{"formula": "MoWO5", "sg": "Amm2, orthorhombic", "xc": "r²SCAN", "density [g/cm³]": 6.471, "mean distance to the nearest neighbour [Å]": 1.898, "lattice constant a [Å]": 3.790, "lattice constant b [Å]": 3.744, "lattice constant c [Å]": 13.01, "mean distance from the Mo site to its first shell of neighbours [Å]": 1.895}
{"formula": "Ti3MoCu4", "sg": "R-3m, rhombohedral", "xc": "MACE-MPA-0 (machine-learned potential)", "lowest optical phonon at the zone centre (negative if imaginary) [cm⁻¹]": 70.48}
{"formula": "3R-silver aluminate", "case": "ε_[11-20] = -0.75%, uniaxial", "xc": "HLE16", "onset of strong absorption (10 per μm) [eV]": 3.747, "reflectance at 589 nm [%]": 12.52, "refractive index at 589 nm": 2.095, "extinction coefficient at 589 nm": 0.000, "refractive index at 193 nm": 1.241, "extinction coefficient at 193 nm": 1.034}
{"formula": "LuPt2Al2", "sg": "P4/nmm, tetragonal", "case": "ε_[110] = +2%, uniaxial", "xc": "PET-OMat-S (machine-learned potential)", "volume [Å³/atom]": 18.2}
{"formula": "MnSn2 (manganese distannide)", "sg": "I4/mcm, tetragonal", "xc": "SCAN", "density of states within about 0.2 eV of the Fermi level [states/eV per atom]": 0.437, "spin polarisation near the Fermi level [%]": -13.58, "largest spin moment on one atom [μB]": 2.658, "measured": "ordered moment 2.33 μB (tetragonal, for Mn, 4.2 K)"}
{"formula": "AgAl3As2Se2", "sg": "P-4m2", "xc": "HSE", "calculated band gap [eV]": 2.08}
{"formula": "C8H26Al2N4", "sg": "P-1", "case": "at 6 GPa", "xc": "HSE06+D3(BJ)", "calculated band gap [eV]": 5.23}
{"formula": "Ca2CrO4", "sg": "I4/mmm", "case": "spins ferromagnetic", "xc": "GGA-PBEsol", "density of states within about 0.4 eV of the Fermi level [states/eV per atom]": 0.314, "spin polarisation near the Fermi level [%]": 83.95, "largest spin moment on one atom [μB]": 1.641}
{"formula": "HfTi3MoSe10", "sg": "P3m1, trigonal", "xc": "LDA", "remark": "doubtful: it includes the strain energy of another functional's geometry", "formation energy [eV/atom]": -1.05}
{"formula": "PrNiSi", "sg": "P4/nmm, tetragonal", "xc": "r²SCAN", "calculated band gap [eV]": 0.00}
{"formula": "MoW6", "sg": "C2/m", "case": "at 6 GPa", "xc": "SCAN", "density of states within about 0.2 eV of the Fermi level [states/eV per atom]": 0.441}
{"formula": "RuCo2GeSi2", "sg": "Amm2, orthorhombic", "xc": "HSE", "calculated band gap [eV]": 0.00}